DFT results

NbAuAl (P-6m2, #187), Zn(Al) defect, 1 in 12
functional: r2SCAN+SOC
remark: doubtful: it includes the strain energy of another functional's geometry
substitution energy E_sub: 0.55 eV

ScNiAl (10-10) surface (P-62m, #189), 17.7 Å film
functional: DFT-r2SCAN
N(E) within ~0.2 eV of E_F: 0.770 states/eV per atom

L21 NbCo2Ga (110) surface, 6.2 Å film
functional: DFT-r2SCAN
remark: doubtful
workfunction: 4.39 eV

NaO (P6_3/mmc, #194), S(O) defect, 1 in 16
functional: DFT-r2SCAN
remark: doubtful
substitution energy E_sub: 0.73 eV

Cs2TlRuF6 (Fm-3m), (110) surface, 13.0 Å film
functional: mBEEF
calculated bandgap: 0.56 eV

NaBeAs (P6_3/mmc, #194), Va(As)^0 defect, 54-atom cell
functional: vdW-DF2
total spin magnetic moment of the cell: 0.975 μ_B
maximum spin magnetic moment on a single atom: 0.038 μ_B

Mg3Y4Bi (11-20) surface (R-3m, #166), 13.3 Å film
functional: r2SCAN+SOC
workfunction: 3.65 eV

C15 TiCo2 (Fd-3m), As substituting for Ti, 1 in 8
functional: DFT (LDA)
remark: doubtful
substitution energy E_sub: 1.24 eV

ScIrGa2 (P21/m), Ti substituting for Sc, 1 in 8
functional: DFT-HSE06
N(E) within ~0.4 eV of E_F: 0.442 states/eV per atom

RbKTlFeO4 (I-4, #82)
functional: PBEsol+SOC
remark: not the ground state
net magnetic moment μ: 0.62 μB per atom

Hf6CN2 (P-31m), neutral N vacancy, 27-atom cell
functional: r2SCAN+SOC
N(E) within ~0.4 eV of E_F: 0.668 states/eV per atom

Y4CS3 (100) surface (I4/mmm, #139), 5.4 Å film
functional: DFT-PBEsol
workfunction: 2.68 eV

YAu4Zn3 (R-3m, #166), Sc(Y) defect, 1 in 4
functional: MACE-MPA-0 (machine-learned potential)
substitution energy E_sub: 0.41 eV

Al2Ga2NPAs2 (C2, #5)
functional: r2SCAN0
mixing enthalpy with respect to I-42m Ga4NPAs2 and I-42m Al4NPAs2: -2.395 meV atom⁻¹

K2YScTe8 (P422, #89)
functional: DFT-r2SCAN
E_f: -1.04 eV per atom

Rb4Zn2PbSn (Amm2, #38), Sn(Pb)^0 defect, 32-atom cell, from the pure elements
functional: DFT-HSE06
remark: doubtful: it includes the strain energy of another functional's geometry
E_form: -0.14 eV